r2SCAN meta-GGA predicts that Ca2Mg12Au7 (P-6) has a mean Bader charge on calcium atoms of 1.44 e, a mean Bader charge on magnesium atoms of 1.49 e and a mean Bader charge on gold atoms of -2.96 e.
r2SCAN meta-GGA predicts that Co2Pd (No. 227) has a main component Vzz of the EFG tensor at Co of -5.94 ×10²¹ V/m², an asymmetry parameter η of the Co EFG tensor of 0.00, an absolute value of the nuclear quadrupole coupling constant of cobalt of 60.3 MHz, a max. NQR freq. (Co) of 12.9 MHz and a main component Vzz of the EFG tensor at Pd of 0.00 ×10²¹ V/m².
r²SCAN+rVV10 predicts that GdSI (No. 59) has an effective hole mass for density of states calculations of 1.9 mₑ, a hole effective density of states (Nv) at 300 K of 6.5e+19 cm⁻³ and an E(VB) − E(VB−1) in the spin channel of the valence-band maximum of 0.00 eV.
r²SCAN+rVV10 gives RbSb2 (No. 12) an elastic constant C44 of 8.4 GPa, an elastic constant C55 of 6.7 GPa, an elastic constant C66 of 7.2 GPa, an elastic constant C15 of 1.8 GPa, an elastic constant C25 of 1.3 GPa and an elastic constant C35 of -2.5 GPa.